TlBa2PbTi2Nb2O12 [P-4m2] by r²SCAN, with independent particles -> film extinction coefficient at 248 nm 1.47, n (film, λ = 248 nm) 2.80
BiLa2NaSe2 [#164] by r²SCAN with the gap of HSE06, with independent particles -> film extinction coefficient at 248 nm 1.67, n (film, λ = 248 nm) 2.42
Cu2O4Pd [#74] by r²SCAN+U with the gap of HSE06, with independent particles -> film extinction coefficient at 248 nm 1.91, n (film, λ = 248 nm) 2.31
Mg2P2Sr [#164] by r²SCAN with the gap of HSE06, with independent particles -> film extinction coefficient at 248 nm 1.91, n (film, λ = 248 nm) 3.02
BiAl2S4 [P4/nnc] by r²SCAN with the gap of HSE06, with independent particles -> film extinction coefficient at 248 nm 1.81, n (film, λ = 248 nm) 2.11
In2O11Ta4 [#167] by r²SCAN with the gap of HSE06, with independent particles -> film extinction coefficient at 248 nm 0.89, n (film, λ = 248 nm) 2.88
La2NiP2 [#194] by r²SCAN, with independent particles -> film extinction coefficient at 248 nm 1.75, n (film, λ = 248 nm) 2.29
C4S2Ta5 [#166] by r²SCAN+D4, with independent particles -> film extinction coefficient at 248 nm 1.94, n (film, λ = 248 nm) 2.69
NaSe4Y3 [#221] by r²SCAN, with independent particles -> film extinction coefficient at 248 nm 1.46, n (film, λ = 248 nm) 2.63
alpha-SnO [P4/nmm] by r²SCAN with the gap of HSE06, with independent particles -> film extinction coefficient at 248 nm 1.69, n (film, λ = 248 nm) 2.58
six-layer hexagonal barium ruthenate by r²SCAN, with independent particles -> film extinction coefficient at 248 nm 0.90, n (film, λ = 248 nm) 2.14
GeO6Ti2 [#136] by r²SCAN+U with the gap of HSE06, with independent particles -> film extinction coefficient at 248 nm 1.11, n (film, λ = 248 nm) 3.14
Bi12La2O26Se2Te5 [#42] by r²SCAN+rVV10 with the gap of HSE06, with independent particles -> film extinction coefficient at 248 nm 1.58, n (film, λ = 248 nm) 2.75
BaBi3IO4Se [#31] by r²SCAN with the gap of HSE06, with independent particles -> film extinction coefficient at 248 nm 1.42, n (film, λ = 248 nm) 2.66
O2SbTl [#82] by r²SCAN with the gap of HSE06, with independent particles -> film extinction coefficient at 248 nm 1.42, n (film, λ = 248 nm) 2.67
tungsten trioxide [#167] by r²SCAN with the gap of HSE06, with independent particles -> film extinction coefficient at 248 nm 1.51, n (film, λ = 248 nm) 2.43